Formula & Functional & Remark & n-type Schottky barrier height [eV] & p-type Schottky barrier height [eV] \\
\hline
monolayer WSi2N4/NbS2 & r2SCAN+rVV10 with HSE06 band edges & this method failed a lab check: a barrier's change between two contacts, against spectra & 2.378 & 0.317 \\
Cr3Si on GaN(0001) & r2SCAN with HSE06 band edges & this method failed its lab check & 1.03 & 2.13 \\
orthorhombic Y4C5 (100) on a cubic AgCl (110) substrate & r2SCAN+rVV10 with HSE06 band edges & this method failed a lab check: a barrier's change between two metals on one substrate & 0.54 & 1.82 \\
film of PdCoO2 on AlP (001) & r2SCAN with HSE06 band edges & this method failed a lab check: a barrier's change between two contacts on one III–V crystal; this method failed a lab check: a barrier's change between two nitrides or other such compounds on Si or Ge & 1.39 & 0.87 \\